Calculated properties

crystal	symmetry	system	theory	remark	E_vac − E_CBM [eV]
orthorhombic Cu2GeHgS2Te2(110) surface	Fmm2	11.6 Å thick film	SG4	-	4.40
orthorhombic Pb3SeSn2Te4(100) surface	Imm2	4.5 Å thick film	HISS	-	3.50
hexagonal SeSnTeZn	P63mc	2D sheet, layer count 1	DFT-LDA	doubtful	4.86
monoclinic Cd3K2P4Sn(010) surface	Cm	8.6 Å thick film	HISS	-	3.39
Rb4BeP2	-	(11-20) film, about 9 Å thick (on the ordered crystal's own axes), with Sn for the outermost Be	hybrid DFT (HSE06)	-	2.33
tetragonal palladium(II) sulfide(101) surface	P42/mmc	9.1 Å thick film	DFT (r2SCAN)	-	5.23
SrBeAsH	P3m1	(11-20) surface, 4.0 Å film	hybrid DFT (HSE06)	-	2.20
monoclinic ordered In0.75Ga0.25Se0.5S0.5	Pm	2D sheet, 2 ML	r²SCAN+D3(BJ)	doubtful	4.62